Computed values

At the hybrid DFT (HSE06) level, a substitutional Nb impurity at the Hf site adjacent to a substitutional Sc impurity at the Hf site in monoclinic HfO2 (P2_1/c) (charge +1, spin 1/2, about C1 symmetry, nucleus: Sc with 7 O at 2.12 to 2.28 Å, part of the defect, 2.19 Å from the atom with the most spin) (remark: transition-metal guests' couplings missed their lab check) shows a principal ⁴⁵Sc hyperfine value (smallest in size) of -11.1 MHz, a principal ⁴⁵Sc hyperfine value (middle in size) of -12.4 MHz, a principal ⁴⁵Sc hyperfine value (largest in size) of -12.7 MHz and a core-polarization part of the isotropic ⁴⁵Sc hyperfine coupling of 1.11 MHz.